Formula; Space group; Case; Theory; Remark; Calculated band gap [eV]; experiment
Sn3Ga2InAg2; C222; -; HSE06 hybrid DFT; doubtful: it relaxed to a cell whose proportions differ from the given one's by over 8%; 0.00; -
Cu2CdSiTe4; Pmn21; -; HSE12s; -; 1.48; -
SnCa4P; P4/mmm; -; HSE06 hybrid DFT; -; 0.00; -
YHSe2; P21/m; -; N12-SX; -; 2.67; -
Ti2In3; P4/m; -; HSE06 hybrid DFT; -; 0.00; -
Ga2RhSr6; P-62m; -; r2SCAN+SOC; -; 0.00; -
Mo8Nb2Ta; C2/m; -; HSE06 hybrid DFT; -; 0.00; -
Mg5STe2Se2; Cm; -; TASK; -; 4.02; -
InGa3P2As2; Cm; -; GW (G₀W₀@r2SCAN); -; 1.55; -
Ti2Co; I4/mcm; (100) surface, 5.8 Å film; HSE06 hybrid DFT; -; 0.00; bulk Ti2Co (Fd-3m): band gap = 0 eV (a metal, no gap)
Zn3Hg2S4Se; I-4m2; -; HISS+SOC; -; 2.02; -
TaNbInC; P-6m2; -; HSE06 hybrid DFT; -; 0.00; -